formula & system & method & remark & result \\
\hline
bond cleavage in adsorbed SiBrCl yielding SiCl* + Br* on the Mo/Si termination of tetragonal MoSi$_{2}$(110) & - & RPBE//rev-vdW-DF2 & - & E$_{a}$ from the adsorbed reactant 0.08 eV \\
reaction Al(acac)(CH3)2* → Al(CH3)2* + acac* on Al/Cu-terminated θ-CuAl2(101) & acac: acetylacetonate & rev-vdW-DF2 & this method missed its lab check; the barrier may be far too high, as the path may not begin at the reactant's lowest pose; DFT didn't follow the whole path & E$_{a}$ from the adsorbed reactant 0.75 eV; E$_{a}$,app (from the gas-phase reactant) -0.42 eV \\
reaction Ni(CH2CHCH2)(Cp)* → Ni(CH2CHCH)(Cp)* + H* on Ni/Si-terminated NiSi(111) precovered with 7.8 Ni per nm² & cell cross-section 1.16 nm^2 & rev-vdW-DF2 & this method missed its lab check on clean surfaces' barriers; an adsorbed state may be short-lived; the barrier may be far too high, as the path may not begin at the reactant's lowest pose & E$_{a}$ from the adsorbed reactant 0.95 eV \\
the reaction TaCl5* → TaCl4* + Cl* on Si-terminated TaSi2(10-12) precovered with 17.7 Ta per nm² & 1.53 nm² cell & RPBE//rev-vdW-DF2 & the surface itself rearranges; an adsorbed state may be short-lived; it may split as it lands; the layer has a lower arrangement that the search missed & E$_{a}$ from the adsorbed reactant 0.91 eV \\
cleavage of Zr(C$_{2}$H$_{5}$)Br$_{3}$* into Zr(C$_{2}$H$_{4}$)Br$_{3}$* + H* on a D0₂₃ ZrAl$_{3}$(110) slab terminated by Al & - & optB88-vdW//rev-vdW-DF2 & the same calculation in rev-vdW-DF2 missed its lab check; the barrier may be too low, as DFT didn't follow the whole path & E$_{a}$ from the adsorbed reactant 0.72 eV \\
reaction chd* → cyclo[CH2CHCHCHCHCH]* + H* on Ru(0001) precovered with 1.9 chd per nm² & 1.59 nm² cell, chd: 1,3-cyclohexadiene & rev-vdW-DF2 & this method missed its lab check on clean surfaces' barriers & E$_{a}$ from the adsorbed reactant 0.08 eV \\
reaction Ir(MeCp)(cod)* → Ir(cyclo[C(CH2)CHCHCHCH])(cod)* + H* on Ir(211) precovered with 7.7 CO per nm² & 1.82 nm² cell, cod: 1,5-cyclooctadiene & rev-vdW-DF2 & this method missed its lab check on clean surfaces' barriers & E$_{a}$ from the adsorbed reactant 0.56 eV \\
SiH$_{3}$N(CH$_{3}$)$_{2}$* → N(CH$_{3}$)$_{2}$* + SiH$_{3}$* on Cl-precovered (8.5 nm⁻²) Co/Si-terminated CoSi(100) & cell cross-section 1.17 nm^2 & r²SCAN+rVV10//rev-vdW-DF2 & the same calculation in rev-vdW-DF2 missed its lab check on clean surfaces' barriers; the surface itself rearranges; the layer rearranges into a higher form than its reference, and a lower one may exist; a lower path, on which other bonds change too, may exist; only an estimate, as no saddle converged; the slab's lower magnetic state isn't used & E$_{a}$ from the adsorbed reactant 3.49 eV; E$_{a}$,app (from the gas-phase reactant) 3.08 eV \\